First-principles data

formula & system & functional & remark & oxygen-17 quadrupolar coupling C_Q [MHz] & EFG asymmetry parameter η \\
\hline
InGaZnO$_4$ (amorphous, low density, 5.53 g/cm³) & O atom (bonded to 2 In, 1 Ga and 1 Zn; 2.73 Å from the defect) at interstitial H (charge +1; as a hydroxyl; nearest metals Zn at 2.4 Å, Zn at 2.4 Å, Zn at 2.4 Å, Ga at 2.4 Å and In at 2.7 Å) & r2SCAN & such values missed their lab check; a learned potential made the glass & 2.57 & 0.81 \\